DFT results

Task: estimate the HSE result for PbZnSeTe [R3m].
Answer: calculated band gap 0.00 eV

Task: estimate the GGA-PBEsol result for Al2O6PbSr [P4/mmm, tetragonal] (at 8 gigapascals).
Answer: calculated band gap 0.00 eV

Q: What does GGA-PBEsol give for AsNbO8Sr4 [C2/m, monoclinic] (remark: doubtful: the gap is so narrow that the bands may be crossed or inverted)?
A: The calculated band gap is 0.02 eV.

Task: estimate the HSEsol result for GeSe6Sn2 [P-31m, trigonal].
Answer: calculated band gap 0.72 eV

Q: What does GGA-PBE give for Hf8O13 [R-3, rhombohedral] (under biaxial strain of -0.8% in the (10-10) plane)?
A: The calculated band gap is 0.89 eV.

Task: estimate the r²SCAN result for Al4Ni3Pd [P4/mmm, tetragonal].
Answer: calculated band gap 0.00 eV

Q: What does GGA-PBE give for Ruddlesden-Popper Ba2SnO4 [I4/mmm] (-1.5% biaxial strain in the (110) plane)?
A: The calculated band gap is 2.98 eV.

Task: estimate the HSE06@PBE result for ordered LiZn0.5Cd0.5P [P-4m2, tetragonal] (under uniaxial strain of -1% in the [100] direction).
Answer: calculated band gap 1.73 eV

Q: What does HSE06@PBE give for 6H-CSi [P63mc, hexagonal] (P63mc before relaxation)?
A: The calculated band gap is 2.93 eV.
Experimentally, it has a band gap of 3.05 eV (6H, approximate).

Q: What does r2SCANh give for SnGe2Si2 [R3m] (at 2 GPa)?
A: The calculated band gap is 0.62 eV.

Q: What does GLLB-SC give for ordered InSe0.5S0.5 [P-3m1, trigonal] (under biaxial strain of +1% in the (0001) plane)?
A: The calculated band gap is 1.09 eV.

Q: What does B3LYP give for spinel N4Zr3?
A: The calculated band gap is 2.02 eV.
In the lab, N4Zr3 (cubic (c-N4Zr3), I-43d) shows a band gap of 1.6 eV.